Calculated properties

tetragonal NaSr2AsO [P4/mmm, No. 123] | WC | calculated minimum direct band gap 0.498 eV